Simulation summary

We ran r2SCAN+rVV10 on a top Al atom (originally bonded to 3 O) carrying 1 hfac (the surface has 1 H on its O atoms) on bare amorphous Al2O3 (1.11 nm² cell) (remark: one patch of a glass that a learned potential made) and found that its Bader charge of the Al atom is 2.59 e, its total Bader charge of the ligands is -0.93 e, its outward displacement of the Al atom is 0.35 Å, its length of the Al atom's shortest bond to the surface is 1.70 Å and its number of the Al atom's remaining bonds to the surface is 3.
We ran r2SCAN+rVV10 on a top Al atom (originally bonded to 5 F) carrying 1 en (en = ethylenediamine) on (01-12) surface of α-AlF3 at its pentacoordinate site (1.92 nm² supercell) and found that its Bader charge of the Al atom is 2.64 e, its total Bader charge of the ligands is 0.13 e, its outward displacement of the Al atom is 0.21 Å, its length of the Al atom's shortest bond to the surface is 1.76 Å and its number of the Al atom's remaining bonds to the surface is 5.